* SiSn (001) surface (I2_13), 3.6 Å film with H-terminated surfaces: r²SCAN surface energy relative to the bulk and H2 molecules 0.055 J/m²
* diamond cubic Si (311) surface (Fd-3m), 16.4 Å film with H-terminated surfaces: LDA (remark: doubtful: it includes the strain energy of another functional's geometry) surface energy relative to the bulk and H2 molecules 0.269 J/m²
* Sn2GeSi (P-3m1), (10-10) surface, 14.6 Å film, hydrogen-capped: MACE-MPA-0 (machine-learned potential) surface energy relative to the bulk and H2 molecules 0.071 J/m²